Simulation summary

Crystal	Space group	System	Method	Remark	Result	expt.
TiGeO4	#216	at 6 GPa	r2SCAN	-	calculated energy band gap 5.17 eV	-
GeSb2S2Te2	-	sheet, -0.8% biaxial strain in its plane	rVV10	doubtful	ionization potential 6.33 eV	-
LaYS3	#156	ε_[11-20] = +1%, uniaxial	PBEsol	-	average transverse strain -0.457 %	-
TiSiS4	#3	-	PBE	-	ρ_calc 1.794 g/cm^3; average nearest-neighbor distance ⟨d_NN⟩ 2.166 Å; lattice parameter along the a axis 6.742 Å; cell length b 7.363 Å; c 11.43 Å; conventional unit-cell parameter β 91.32 deg	-
Ta2O5	#139	-	PBEsol	-	lattice parameter along the a axis 5.229 Å; c 9.548 Å; ρ_calc 5.621 g/cm^3; average nearest-neighbor distance ⟨d_NN⟩ 1.901 Å	Ta2O5 (rhombic): density 8.2 g/cm³
RbNiFeAs2	#119	-	PET-OMat-S (machine-learned potential)	-	bulk modulus B 39 GPa	-
ZrTiSi4	#22	+0.8% isotropic strain within the (001) plane	LDA	-	N(E) within ~0.2 eV of E_F 0.352 states/eV per atom; avg. in-plane stress (+ = tension) 2.567 GPa	-
Mn3BN3	#123	-	r2SCAN	-	calculated energy band gap 0.00 eV	-